wurtzite GaN (P63mc), In on Ga's site next to Mn on Ga's site, charge +1, spin 3/2, about C1 symmetry, nucleus: Ga with 4 N at 1.92 to 1.95 Å, 3.26 Å from the atom with the most spin / HSE06 / ⁶⁹Ga quadrupole coupling constant 11.3 MHz / nuclear quadrupole coupling asymmetry η 0.83 / Voronoi spin population of the atom 0.013 electrons / s-projected spin magnetization within the atom's PAW sphere 0.004 electrons / PAW-sphere p spin population of the atom 0.009 electrons / d contribution to the site's PAW-sphere spin magnetisation 0.002 electrons